formula, symmetry, method, result
Sr2ScHfAs4, "P2/m, monoclinic", r²SCAN+rVV10, density of states at the Fermi energy 0.31 per eV per atom
Ti2CuAu, P4mm, r2SCAN, unscreened Drude ħω_p 3.95 eV; minimum unscreened ħω_p over polarizations 3.12 eV; energy of the lowest plasmon mode 13.73 eV; solar energy absorption of an opaque layer 44 %; daylight transmission at 10 nm thickness 17 %; width of the energy range where the principal components of Re ε differ in sign 0.00 eV
TaNb2Ga, P4/mmm, r2SCAN, Ta 5d electron count per atom (filled states) 3.9; occupied Ta 5d band center relative to the Fermi level -1.94 eV; Nb 4d electron count per atom (filled states) 4.3; occupied Nb 4d band center relative to the Fermi level -2.13 eV; Ga 4s electron count per atom (filled states) 1.0; occupied Ga 4s band center relative to the Fermi level -7.18 eV
zinc-blende Sn0.5Ge0.5, -, r2SCAN, perceptual lightness L* 71; CIE a* 4; b* value -2; chroma in the CIE L*a*b* colour space 4
MgTi3V5O16, "P1, triclinic", r²SCAN+U, shear modulus 68.5 GPa; E 175 GPa; Poisson's ratio σ 0.28; mass per unit volume 4.11 g cm⁻³; bulk modulus 123 GPa; elastic anisotropy index Aᵁ 0.59
Ti3ON3, "I-43m, cubic", r2SCAN, enthalpy of formation -2.1 eV per atom
SrEuCl4, P4/mmm, r²SCAN+rVV10, calculated VBM–CBM gap 1.4 eV
CaGa5, "Immm, orthorhombic", r2SCAN, perceptual lightness L* 89; CIE a* -1; b* value 2; chroma in the CIE L*a*b* colour space 2
BaSc2Ge3O10, P21/m, r2SCAN, stiffness matrix element C11 196 GPa; stiffness matrix element C12 75.0 GPa; stiffness matrix element C13 72.8 GPa; stiffness matrix element C22 131 GPa; stiffness matrix element C23 50.8 GPa; stiffness matrix element C33 171 GPa
layered perovskite Sr2Nb2O7, "Cmc21, orthorhombic", r²SCAN shifted to the HSE06 gap, "absorption threshold for vertical transitions at α = 1 μm⁻¹ 4.79 eV; calculated absorption onset energy minus bandgap 0.59 eV; absorption threshold for vertical transitions at α = 10 μm⁻¹ 5.08 eV; direct optical absorption coefficient α at λ = 589 nm 0.00 per μm; ideal solar cell efficiency η (thickness L = 0.5 μm, direct absorption) 0.0 %"
Sr(BrO3)2, Cc, r²SCAN with spin–orbit coupling, spin splitting ΔE_VB 2 meV; conduction band spin-splitting energy 33 meV
BaPt2Ge2, I4/mmm, r2SCAN, average Ba Bader charge 1.33 e; average Pt Bader charge -1.01 e; average Ge Bader charge 0.35 e